{"compound": "ordered CuIn₀.₅Al₀.₅S₂", "space_group": "I4̄2m", "system": "substitutional nitrogen on the sulfur site (N_S)", "method": "DD-RSH-CAM", "remark": "further charges may be stable", "acceptor ionization energy (0/-1) [eV]": 1.52, "transition level ε(0/-1) measured down from the CBM [eV]": 0.89}